First-principles data

HSE06 gives Zr substituting for Ga (Zr_{Ga}) in IGZO (#160) (modeled as ordered, charge state q = +1) (remark: its small supercell probably lowers the symmetry) an on-site force constant of Zr along the softest direction of 24.4 eV/Å², an intermediate principal on-site spring constant k_mid of zirconium of 31.9 eV/Å² and a largest eigenvalue of the on-site force-constant matrix of Zr of 32.0 eV/Å².
rev-vdW-DF2//r2SCAN+rVV10 gives the etch step (*Si)GeH2(OH) + HCl(g) → *SiH + GeH2Cl(OH)(g) (HCl breaking the last Ge-Si back bond) on slab of Si(111) whose top-layer atoms are each capped with one H (in-plane cell area of 1.15 nm²) (remark: r2SCAN+rVV10 missed its lab check on barriers) a reaction barrier measured from the adsorbed initial state of 1.61 eV, a relative TS energy (separated reactants = 0) of 1.20 eV and an E(TS) − E(adsorbed products) of 1.74 eV.
rev-vdW-DF2//r2SCAN+rVV10 predicts that the reaction Hf(NMe2)4 → Hf(NMe2)3* + NMe2* (Hf(NMe2)4 = tetrakis(dimethylamido)hafnium) at a full inhibitor layer of 1,2,4-triazole (bound by triazole → C2H3N3*; 3.8 per nm²) on bare Ru(0001) (1.57 nm² cell) (remark: not checked against measurements; the inhibitors move aside, over an unknown barrier) has an adsorbed-product state energy with respect to the isolated reactants of 0.41 eV.
r2SCAN gives polar orthorhombic (Pca21) Hf₀.₅Zr₀.₅O₂ with Cd on 6.25% of the cation sites and compensating vacancies on 3.12% of the O sites (unstressed, disorder represented by a single Hf₁₅Zr₁₅Cd₂O₆₂ quasirandom cell) (remark: not checked against measurements) an ε_∞ (mean) of 4.81.
rev-vdW-DF2//r2SCAN+rVV10 gives tetrakis(dimethylamido)hafnium adsorbed on a full inhibitor layer of HCOOH (bound by HCOOH + OH* → CHO2* + H2O; 4.1 per nm²), less one molecule per cell, on amorphous SiO₂ with 4.1 OH per 100 Å² of surface (supercell area of 1.45 nm²) (remark: not checked against measurements; one patch of a glass that a learned potential made; the slab has a lower form) an E_ads of the molecule (negative = bound) of -0.84 eV.
PBEsol ΔSCF on r2SCAN+rVV10 geometries gives a surface Hf atom (bonded to 6 O, and to Cl of the adsorbate; 1.3 Å below the adsorbate-free surface's top heavy atom; one of 2 alike) beside intact adsorbed BCl3 on bare monoclinic HfO2(-111) (coverage 0.76 per nm²) (remark: its lab check passed, but had no case like this; its calibration, in a metal, may not carry over; less sure for a transition metal in a compound) a Hf 4f7/2 BE (vs. E_vac of the adsorbate-free surface, one-point calibration to experiment) of 21.34 eV.
r2SCAN predicts that interstitial H (Hᵢ) in 4H-carborundum (#186) (total magnetization (μB): 1 for q = 0, 0 for q = -1, metastable minimum for q = -1) (remark: one charge is never the lowest (negative U); this method missed its lab check) has an ε(0/-) − E_v of 0.85 eV and an E_c − ε(0/-) of 1.76 eV.
rev-vdW-DF2 gives CH₂CHCHC* on mixed Ru/Si-terminated RuSi(110) (CsCl structure) (remark: this method missed its lab check) a formation energy ΔE_f with respect to gaseous CH₄ and H₂ of 4.42 eV.
transition-state theory on r2SCAN-D4//PBE0-D3(BJ) predicts that the gas-phase reaction Ga(iPr)3 + H2O → Ga(iPr)2(OH) + C3H8 (remark: not checked against measurements; the barrier from the reactants' complex may be much higher) has a log10(k_obs/s⁻¹) under pseudo-first-order conditions, 100 Pa co-reactant, 200 °C of -0.1, a log10(k_obs/s⁻¹) under pseudo-first-order conditions, 100 Pa co-reactant, 300 °C of 0.3 and a log10(k_obs/s⁻¹) under pseudo-first-order conditions, 100 Pa co-reactant, 400 °C of 0.7.